{"formula": "Pb2GeSi9C12", "sg": "P3m1", "xc": "DFT (LDA)", "remark": "doubtful: it includes the strain energy of another functional's geometry", "energy of mixing from PbSi3C4 and GeSi3C4 in the P-43m structure [meV/atom]": 6.362}